| Crystal | Space group | System | Method | Remark | Result |
|---|---|---|---|---|---|
| Hf3Si | I-4 | - | HSE | - | N(E) within ~0.4 eV of EF 0.639 states/eV per atom |
| Pb3Se2SnTe2 | R3m | - | DD-RSH-CAM | - | calculated largest spacing between adjacent energy levels near the Fermi level 0.526 eV; calculated electronic gap between occupied and empty levels 0.526 eV |
| RhRu4Sc5 | P4/mmm | - | GGA-PBEsol | - | compression modulus 155 GPa |
| NaCl-type scandium monoselenide | - | Nb incorporated on the Sc sublattice (Nb_Sc), 1/16 substitution | HSE | - | N(E) within ~0.4 eV of EF 0.470 states/eV per atom |
| calcium tungsten oxide | C2/c | neutral O vacancy (V_O), supercell of 24 atoms | mBJ | - | calculated largest spacing between adjacent energy levels near the Fermi level 2.724 eV; calculated electronic gap between occupied and empty levels 2.058 eV |
| BaFeO6Te | P312 | neutral O vacancy (V_O), 27-atom cell, chemical potentials of the pure elements | GGA-PBEsol | doubtful | formation enthalpy 3.45 eV |
| TiMoNi4Si9 | Cm | - | r²SCAN | - | lattice parameter a 6.545 Å; b 3.779 Å; lattice parameter c 17.04 Å |
| BaCF2O3Zn | P63/m | B incorporated on the C sublattice (B_C), doped with 25% boron | r²SCAN | - | net spin magnetisation per cell 1 Bohr magnetons; largest local magnetic moment (spin contribution) 0.203 Bohr magnetons |
| BiTe3Y4 | Cmmm | neutral Te on the Bi site (Te_Bi), 32-atom cell, chemical potentials of the pure elements | LDA | doubtful: it includes the strain energy of another functional's geometry | formation enthalpy -0.61 eV |
| Li5CrCl8 | Cmmm | neutral Li vacancy (site 2 of 2), 28-atom cell | GGA-PBEsol | - | net spin magnetisation per cell 5 Bohr magnetons; largest local magnetic moment (spin contribution) 2.368 Bohr magnetons |
| Ca5Pb3 | P63/mcm | - | PET-OMat-S (machine-learned potential) | - | formation energy from the elements -0.54 eV atom⁻¹ |
| CaLaSe2 | P4/mmm | neutral La vacancy (V_La), 32-atom cell, chemical potentials of the pure elements | LDA | - | formation enthalpy 2.51 eV |